First-principles data

1. (101)-oriented SiO2 in the alpha-cristobalite phase with 4.9 surface F atoms per nm², etch step (*O)SiF3 + COF2(g) → *OCOF + SiF4(g) (COF2 breaking the last Si-O back bond; once the site has reacted with 2 HF), lateral cell size: 1.63 nm²: rev-vdW-DF2//r2SCAN+rVV10 (remark: not checked against measurements; a better way to the gas may need less) E_des of the gaseous product 0.22 eV
2. Si(001) surface with a 2×1 surface unit cell and H termination, reaction H* + H* → H2(g) (recombinative desorption; both atoms leave one Ge atom) with both atoms from the first of two neighbouring top atoms that aren't dimerised (GeH-H and GeH-H), 2.36 nm² simulation cell: r2SCAN+rVV10 (remark: not checked against measurements; includes a rearrangement after desorption) energy required to desorb the gaseous product -0.19 eV